Calculated properties

[r²SCAN] CaZnGe (space group P-6m2, hexagonal): Zn 3d orbital occupancy per atom = 10, occupied Zn 3d band centre relative to E_F = -7.65 eV, Ge 4s orbital occupancy per atom = 1.7, occupied Ge 4s band centre relative to E_F = -8.60 eV, Ge 4p orbital occupancy per atom = 4.3, occupied Ge 4p band centre relative to E_F = -2.26 eV